DFT results

## bixbyite In2O3 (Ia-3, #206), technetium on the indium site, charge +3, spin 1/2, on the In site with 6 O at a mean 2.19 Å, about C2 symmetry, nucleus: In with 5 O at 2.12 to 2.18 Å, 3.49 Å from the atom with the most spin, mean of 2 alike
DD-PBE0 on HSE06 geometries results
remark: the isotropic part lacks core polarization
isotropic hyperfine coupling constant a_iso for ¹¹⁵In: 32.5 MHz
axial component of the ¹¹⁵In hyperfine tensor, (A∥ − a_iso)/2: 1.11 MHz